## AgCu3O2 [R-3m]
r²SCAN results
bulk modulus: 84 GPa

## Cd2ScPaO6 [R3]
r²SCAN results
electron density of states mass: 0.53 m_e
effective density of conduction states at 300 K: 9.7e+18 per cm³
distance to the next conduction band: 0.31 eV
hole mass: 4.3 m_e
hole density of states mass: 12 m_e
effective density of valence states at 300 K: 1e+21 per cm³

## Hf6RhSe2 [P-62m]
r²SCAN results
elastic constant (C11): 216 GPa
elastic constant (C12): 92.6 GPa
elastic constant (C13): 106 GPa
elastic constant (C33): 214 GPa
elastic constant (C44): 84.5 GPa

## La2IrGe2 [C2/m]
r²SCAN results
mean Bader charge (La): 1.49 e
mean Bader charge (Ir): -1.42 e
mean Bader charge (Ge): -0.78 e